Simulation summary

With optB88-vdW//rev-vdW-DF2, we obtain for the reaction C2* → 2 C* on Ru(0001) precovered with 11.8 F per nm² (slab area 1.02 × 10⁻¹⁴ cm² per cell) (remark: the same calculation in rev-vdW-DF2 missed its lab check on clean surfaces' barriers; the barrier may be too high, as the path starts above the reactants' lowest state) a reverse activation energy relative to the separately adsorbed products of 1.85 eV and a ΔE_a,app (covered − clean), with gas-phase reference states of 2.94 eV.
With rev-vdW-DF2, we obtain for the reaction H2O* → OH* + H* on Si-terminated tetragonal MoSi2(112) precovered with 14.5 O per nm² (1.24 nm² cell) (remark: this method missed its lab check on clean surfaces' barriers; the surface itself rearranges; the layer rearranges into a lower form than its reference; the layer has a lower arrangement that the search missed; the barrier may be too high, as the path starts above the reactants' lowest state; the layer rearranges into a higher form than its reference, and a lower one may exist; may include a further rebuilding of the surface) a reverse activation energy relative to the separately adsorbed products of 1.87 eV.
With RPBE//rev-vdW-DF2, we obtain for the reaction HF* → F* + H* on Ir(111) precovered with 13.6 F per nm² (1.03 nm² cell) (remark: only an estimate, as no saddle converged; a reactant or product has no intact minimum) a reverse activation energy relative to the separately adsorbed products of 1.08 eV, a transition-state energy referenced to the vapour-phase reactant of 1.62 eV and a ΔE_a,app (covered − clean), with gas-phase reference states of 0.88 eV.
With rev-vdW-DF2, we obtain for the reaction CN* → C* + N* on Rh(111) precovered with 6.0 N per nm² (1.01 nm² cell) (remark: this method missed its lab check on clean surfaces' barriers; the layer rearranges into a lower form than its reference; the layer has a lower arrangement that the search missed) a reverse activation energy relative to the separately adsorbed products of 1.63 eV.
Calculations on the bond-breaking step MoBr4* → MoBr3* + Br* on nitrogen-precovered molybdenum (110), 8.0 N nm⁻² (slab area 1.12 × 10⁻¹⁴ cm² per cell) with rev-vdW-DF2 (remark: this method missed its lab check on clean surfaces' barriers; an adsorbed state may be short-lived; the saddle has no imaginary mode on a rigid slab; the layer rearranges into a higher form than its reference, and a lower one may exist) yield a reverse activation energy relative to the separately adsorbed products of 0.73 eV.
With r2SCAN+rVV10//rev-vdW-DF2, we obtain for the reaction Ni(iPr-dad)2* → Ni(CH3CH(CH3)NCHCHNC(CH3)CH3)(iPr-dad)* + H* on Ni/Si-terminated NiSi(111) precovered with 13.0 Si per nm² (1.54 nm² cell, iPr-dad: 1,4-diisopropyl-1,4-diazabutadiene) (remark: the same calculation in rev-vdW-DF2 missed its lab check on clean surfaces' barriers; the surface itself rearranges; the search may have missed a lower arrangement of the layer) a reverse activation energy relative to the separately adsorbed products of 2.21 eV.
With r2SCAN+rVV10//rev-vdW-DF2, we obtain for the splitting of adsorbed AlH(CH3)2 into adsorbed Al(CH3)2 and one hydrogen adatom on the Al-terminated (001) face of theta-phase CuAl2 precovered with copper at an areal density of 21.9 atoms/nm² (slab area 1.46 × 10⁻¹⁴ cm² per cell) (remark: the same calculation in rev-vdW-DF2 missed its lab check on clean surfaces' barriers; the surface itself rearranges; the layer rearranges into a lower form than its reference; an adsorbed state may be short-lived; the layer has a lower arrangement that the search missed; the barrier may be too high, as the path starts above the reactants' lowest state; counts from the reactant's rearranged layer; the layer is metastable; the products may have a lower form, or attract; the top lies below the separated reactants or products) a reverse activation energy relative to the separately adsorbed products of -0.38 eV.
Calculations on the reaction HI* → H* + I* on Al/Ni-terminated NiAl(110) precovered with 10.7 O per nm² (slab area 0.94 × 10⁻¹⁴ cm² per cell) with rev-vdW-DF2 (remark: this method missed its lab check on clean surfaces' barriers; the surface itself rearranges; the saddle is mainly another motion than the bond's breaking) yield a reverse activation energy relative to the separately adsorbed products of 1.54 eV.
Calculations on the reaction NH* + O* → OH* + N* on Si-terminated CoSi2(111) precovered with 16.1 Si per nm² (slab area 1.12 × 10⁻¹⁴ cm² per cell) with rev-vdW-DF2 (remark: this method missed its lab check on clean surfaces' barriers; the surface itself rearranges) yield a reverse activation energy relative to the separately adsorbed products of 0.83 eV.
With RPBE//rev-vdW-DF2, we obtain for H loss from Si2H6* to give SiH3SiH2* and H* on the Si-terminated (111) facet of C54-type TiSi2 already carrying 8.8 Si adatoms per nm² (slab area 1.36 × 10⁻¹⁴ cm² per cell) a reverse activation energy relative to the separately adsorbed products of 1.49 eV and a transition-state energy referenced to the vapour-phase reactant of 1.17 eV.
Calculations on the reaction SiH4* + Cl* → SiH3* + HCl* on Co/Si-terminated CoSi(100) precovered with 8.5 Cl per nm² (slab area 1.17 × 10⁻¹⁴ cm² per cell) with rev-vdW-DF2 (remark: this method missed its lab check on clean surfaces' barriers; the surface itself rearranges; the barrier may be too high, as the path starts above the reactants' lowest state; the layer rearranges into a higher form than its reference, and a lower one may exist) yield a reverse activation energy relative to the separately adsorbed products of 2.16 eV.